First-principles data

Calculations on Cd<sub>3</sub>I<sub>5</sub> in P-3m1 with a fit to the RPA's screening (on r2SCAN's bands) yield a screening parameter μ of 1.17 Å⁻¹.

Calculations on Sr4YBi2AlO12 in P-1 with r2SCAN+rVV10 yield a ΔH<sub>f</sub> of -2.62 eV per atom.

Calculations on Ta<sub>12</sub>Sn<sub>6</sub>N<sub>5</sub> in C2/m (non-spin-polarized) with r2SCAN yield a ΔH<sub>f</sub> of -0.52 eV per atom.

With r2SCAN, we obtain for Li<sub>2</sub>PtAl<sub>2</sub> in P-3m1 a density of 4.83 g cm⁻³, a formation energy with respect to competing phases of 241 meV/atom, a cohesion energy of 3.70 eV per atom and an electronic density of states at the Fermi level N(E<sub>F</sub>) of 0.38 per eV per atom.

Calculations on PtTh<sub>2</sub>N<sub>2</sub> in P-3m1 with r2SCAN+D4 yield an average volume per atom of 19.5 Å³ per atom.

Calculations on gallium arsenate (GaAsO<sub>4</sub>) in P-42<sub>1</sub>m with DD-r2SCANH with spin-orbit coupling yield an energy by which the lowest direct gap exceeds the band gap with the DD-r2SCANH functional of 0.00 eV.

Calculations on K<sub>3</sub>Gd(BO<sub>3</sub>)<sub>2</sub> in Pnma with r2SCAN yield a density of 3.69 g cm⁻³, a formation energy with respect to competing phases of -46 meV/atom and a cohesion energy of 5.67 eV per atom.

Calculations on Bi<sub>6</sub>MoO<sub>9</sub>Cl<sub>6</sub> in P2<sub>1</sub>/m with G₀W₀@r2SCAN yield a calculated G0W0 band gap of 2.23 eV.

With r2SCAN+D3, we obtain for Cs3Pt in P63/mcm a ΔH<sub>f</sub> of 0.04 eV per atom.

Calculations on HfPd<sub>5</sub>Te<sub>2</sub> in I4/mmm with r2SCAN yield a magnetic moment of 0.00 μB per atom.

Calculations on Ba<sub>2</sub>HfZrN<sub>4</sub> in I-4 with r2SCAN yield a magnetic moment of 0.00 μB per atom.

With HSE06, we obtain for Bi<sub>2</sub>Ni(TeO<sub>6</sub>)(SeO<sub>4</sub>)<sub>2</sub> in P-31c a calculated E<sub>gap</sub> with SO coupling of 1.71 eV.

Calculations on NiPdP<sub>4</sub> in P2<sub>1</sub>/c with r2SCAN+rVV10 yield an average volume per atom of 14.5 Å³ per atom.

Calculations on Zn<sub>3</sub>In<sub>2</sub>GaAs<sub>3</sub>Te<sub>3</sub> in Pmm2 with r2SCAN+rVV10 yield a density of 5.63 g cm⁻³, a formation energy with respect to competing phases of 18 meV/atom and a cohesion energy of 2.95 eV per atom.

With r2SCAN+rVV10, we obtain for GeSi<sub>11</sub>C<sub>12</sub> in Pmc2<sub>1</sub> a magnetic moment of 0.00 μB per atom.

Calculations on MgGeTeO6 in P-31c with r2SCAN yield a r2SCAN-calculated ε<sub>inf</sub> of 3.47.

Calculations on K<sub>2</sub>GaAlTe<sub>4</sub> in I-42m with r2SCAN+rVV10 yield a density of 4.48 g cm⁻³, a formation energy with respect to competing phases of 1 meV/atom and a cohesion energy of 3.21 eV per atom.

With HSE06, we obtain for CdInO(OH)2F in Cm a calculated minimum direct band gap of 2.81 eV.

With r2SCAN, we obtain for a (100)-oriented surface of Sc<sub>2</sub>CuSi<sub>2</sub> in P4/mbm a workfunction of 3.86 eV.

Calculations on Ni<sub>3</sub>Ir<sub>2</sub>Zn<sub>4</sub>GeSb in P3m1 with r2SCAN yield an average volume per atom of 14.1 Å³ per atom.

With r2SCAN, we obtain for a (20-1)-oriented surface of Hf<sub>2</sub>V<sub>2</sub>Si<sub>3</sub> in P2<sub>1</sub>/c an E<sub>surf</sub> of 2.44 J/m².

Calculations on a (116)-oriented surface of Ni<sub>2</sub>Pd<sub>4</sub>Cu<sub>3</sub>In<sub>3</sub> in I4/mmm (non-spin-polarized) with r2SCAN yield an E<sub>surf</sub> of 1.32 J/m².

With r2SCAN, we obtain for the (111) surface of ErPt2 in Fd-3m an E<sub>surf</sub> of 1.67 J/m².

Calculations on Ca<sub>2</sub>WTeO<sub>8</sub> in P2/c with r2SCAN yield a modulus of elasticity in shear of 39 GPa and an elastic modulus (E) of 102 GPa.